Computed values

When valence-band holes in BiZrO₄ [P1̄] is calculated with HSE06 + SOC, the Seebeck coefficient at 600 K (doping 1e+18 per cm³) is 767 μV/K, the Seebeck coefficient at 600 K (doping 1e+19 per cm³) is 569 μV/K, the Seebeck coefficient at 600 K (doping 1e+20 per cm³) is 370 μV/K and the Seebeck coefficient at 600 K (doping 1e+21 per cm³) is 170 μV/K.
We ran r²SCAN on RbBiO₂ [C2/c] and found that its static permittivity is 11.6.